Computed values

* m-ZrO2, complex of a substitutional C impurity at the O site and a substitutional Ti impurity at the Zr site, charge -1, spin 1/2, on the O site with 4 Zr at a mean 2.21 Å, about C1 symmetry, nucleus: C with 1 Ti at 1.99 Å and 3 Zr at 2.26 to 2.35 Å, part of the defect and with the most spin: r²SCAN on HSE06 geometries (remark: this charge is never the stable one; in a test radical the isotropic part was over 25% off the all-electron value) isotropic ¹³C hyperfine coupling constant 84.0 MHz, axial component b of the carbon-13 hyperfine tensor (A∥ = a + 2b) 58.1 MHz
* 4H-SiC (space group P63mc, No. 186), interstitial Ir atom, 4H polytype, charge 0, spin 1/2, about C1 symmetry, nucleus: C with 4 Si at 1.88 to 1.90 Å, 3.01 Å from the atom with the most spin: r²SCAN on HSE06 geometries (remark: in a test radical the isotropic part was over 25% off the all-electron value) isotropic ¹³C hyperfine coupling constant 24.0 MHz, axial component b of the carbon-13 hyperfine tensor (A∥ = a + 2b) 2.77 MHz
* diamond (C), Au on a lattice site, charge -1, spin 1, about C3v symmetry, nucleus: C with 4 C at 1.50 to 1.57 Å, 2.57 Å from the atom with the most spin, mean of 6 alike: r²SCAN on HSE06 geometries (remark: in a test radical the isotropic part was over 25% off the all-electron value) isotropic ¹³C hyperfine coupling constant -6.49 MHz, axial component b of the carbon-13 hyperfine tensor (A∥ = a + 2b) -0.47 MHz
* α-Al2O3, complex of a substitutional C impurity at the O site and a substitutional Mg impurity at the Al site, charge -1, spin 1, about C1 symmetry, nucleus: C with 3 Al at 1.90 to 2.07 Å and 1 Mg at 2.20 Å, part of the defect and with the most spin: HSE06 isotropic ¹³C hyperfine coupling constant 20.7 MHz, axial component b of the carbon-13 hyperfine tensor (A∥ = a + 2b) -35.5 MHz, local spin population from Voronoi analysis 1.476 electrons, s-orbital spin population in the atom's PAW sphere 0.033 electrons, p contribution to the site's PAW-sphere spin magnetisation 0.771 electrons